With PBE0, we obtain for the complex formed by F at an interstitial site and a Hf-for-Zr substitution in m-ZrO2 (remark: Hf_Zr–F_i can rearrange into a lower defect) an ε(0/1-) − E_v of 1.56 eV.
Calculations on P2Se (P21/m) with r2SCAN+rVV10 yield an E_form of -0.02 eV per atom.
Calculations on hexagonal CdTe(11-20) (outermost layer CdTe, subsurface CdTe, from the bulk band edges) with r2SCAN+rVV10 yield a conduction band minimum below the vacuum level of 4.23 eV. Experiment gives CdTe (cubic, F-43m) an electron affinity of 4.4 eV.
Calculations on a native O interstitial in ordered Mg0.5Zn0.5O (#26) with r2SCAN with HSE06 band edges (remark: further charges may be stable) yield a no. of unpaired electrons for defect charge +1 of 1, a no. of unpaired electrons for defect charge 0 of 0.00 and a no. of unpaired electrons for defect charge -2 of 0.00.
With r2SCAN meta-GGA, we obtain for stannite-type Cu2CoSiS4(101) (outermost layer half a plane of Co, subsurface S) a γ_surf of 0.72 J/m².
Calculations on the (101) surface of HoFe4Al8 (I4/mmm) (ending in HoFe2Al2 over Al and, on the other side, ending in Al over Al and Fe2Al2) with r2SCAN meta-GGA yield an average surface energy of 1.88 J/m² and a mean direction-averaged surface stress (tensile positive) of 0.6 N/m.
Calculations on the complex formed by a Mg-for-Al substitution and a Ge-for-Al substitution in AlN with HSE06 hybrid DFT yield a pair binding energy (E_F at the VBM, positive = bound) of 0.13 eV, a pair binding energy (E_F at midgap, positive = bound) of 0.59 eV, a pair binding energy (E_F at the CBM, positive = bound) of -0.28 eV and a pair binding energy (neutral pair from neutral constituents, positive = bound) of 5.15 eV.
Calculations on interstitial Ge (Ge_i) diffusion in zinc-blende BAs (q=0) with HSE06 hybrid DFT yield a migration barrier for 3D percolation of 2.03 eV.